First-principles data

PBEsol+U predicts that orthorhombic FeAsI in Pmn2₁, orthorhombic has a compression modulus of 85 GPa.
optB88-vdW gives orthorhombic Sn₂NF in Pmn2₁, orthorhombic (remark: doubtful; without LO-TO splitting) a highest-frequency Γ mode without LO–TO splitting of 498 1/cm.
HSE06 gives Mn2SSe in C2/m (-0.8% uniaxial strain along [001]) a net spin moment of 0.0 μB/atom.
GGA-PBEsol predicts that monoclinic Ge₂Si in C2/m, monoclinic ((001) in-plane biaxial strain of +0.5%) has a maximum distance from Si to its first-shell neighbors of 2.419 Å and an ε⊥ (normal to the (001) plane) of -0.312 %.
r²SCAN gives hexagonal Ta₅MoN₆ in P-6m2, hexagonal ((0001) in-plane biaxial strain of -1.2%) a unit-cell parameter a of 2.901 Å, a c lattice constant of 17.31 Å, a density ρ of 14.28 g/cc, a mean NN distance of 2.208 Å, a shortest Mo–neighbor distance in the first coordination shell of 2.194 Å and a maximum distance from Mo to its first-shell neighbors of 2.194 Å.
GGA-PBEsol predicts that B2 CoAl in Pm-3m, cubic (remark: doubtful: it includes the strain energy of another functional's geometry) has an energy relative to the Pmm2 phase of -334.1 meV/atom.
GGA-PBEsol predicts that rhombohedral B₄PAs₂Sb in R3m, rhombohedral has a ΔHf of 0.1 eV per atom.
PW91 gives an atomically thin sheet of HfPt₂SSe₅ (remark: doubtful) an E_vac − E_CBM of 4.8 eV.